reaction AlCpCl2* → AlCpCl* + Cl* on Al-terminated Al3Ta(110) / harmonic transition-state theory on r2SCAN+rVV10//rev-vdW-DF2 (remark: the same calculation in rev-vdW-DF2 missed its lab check on barriers) / lg(k_fwd/s⁻¹) at 200 °C: 7.6 / lg(k_fwd/s⁻¹) at 300 °C: 8.6 / lg(k_fwd/s⁻¹) at 400 °C: 9.3 / base-10 logarithm of the per-site reverse rate constant in s⁻¹ at 300 °C and unit coverages: 12.6 / reactive sticking coefficient at 300 °C (log10): 0.0
(001) silicon with HfO2 over a nitrogen-containing SiO2 interlayer, Si atom (bonded to 3 Si at 2.25 to 2.30 Å; 0.0 Å from the defect's centre; 1.3 Å into the Si from the Si/SiO2 interface at the channel's upper face) at a Si dangling bond (backed by three Si) (charge +1; 1.3 Å into the Si from the Si/SiO2 interface at the channel's upper face) in a stack / HSE06 (remark: one small model of the interface) / ground-state IAO charge of Si: 0.24 e
amorphous Ga2O3, Ga atom (bonded to 6 O at 1.91 to 2.10 Å), defect-free, melt-quenched sample 1 / r2SCAN (remark: such values missed their lab check; a learned potential made the glass) / ⁷¹Ga C_Q: 7.4 MHz / EFG asymmetry parameter η: 0.38
gaseous Rh(SiH3)(CO)3, name: tricarbonyl(silyl)rhodium / ωB97X-D3(BJ) / largest C–Rh–Si bond angle: 179 degrees
CeO2 [Fm-3m], C1 (fluorite) structure, fully relaxed tensile deformation in the [110] direction / r2SCAN / min. phonon freq. (10% tensile strain, small-supercell q-points, excl. Γ acoustic modes, imaginary if < 0): 2.16 THz / min. phonon freq. (12.5% tensile strain, small-supercell q-points, excl. Γ acoustic modes, imaginary if < 0): 1.25 THz
sulfur substituted for silicon at the coherent interface between C54-phase TiSi2(001) and oxygen-terminated alpha-quartz SiO2(0001), substituting for Si 1.3 Å from the interface plane, one solute atom per 0.59 nm², matched at 1:1 surface cells, rotated by 0.1°, SiO2 strained by -2.9% and -3.4%, with a the shortest axis and c the longest / r2SCAN (remark: not checked against measurements; an idealized interface, with no sites tried inside the SiO2) / energy of the segregated solute minus that of the solute on a substitutional site in bulk TiSi2: -0.36 eV
amorphous ternary oxide containing indium and zinc in a mole ratio of 1 to 3, O atom (of a hydroxyl; neighbours Zn at 1.96 Å (which has 4 O), Zn at 2.06 Å (4 O), In at 2.27 Å (6 O); H at 1.007 Å; 1.01 Å from the defect) at interstitial H (charge -1; as a hydroxyl; nearest metals In at 2.3 Å, Zn at 2.4 Å, Zn at 2.6 Å, In at 2.7 Å and Zn at 2.7 Å) / r2SCAN (remark: such values missed their lab check; a learned potential made the glass; it may ionize in a larger cell; metals trap two of the electrons, and in HSE06 such forms are almost never as stable as charge +1) / electric quadrupole coupling constant C_Q of the O-17 nucleus: -3.64 MHz / EFG asymmetry parameter η: 0.36
amorphous SiO2 with 4.1 OH per nm², SiCl4 adsorbed, 1.45 nm² cell / r2SCAN+rVV10 (remark: not checked against measurements; one patch of a glass that a learned potential made; the reference surface relaxed to a lower form; the slab has a lower form) / adsorption energy for molecular (undissociated) adsorption, negative if favorable: -0.59 eV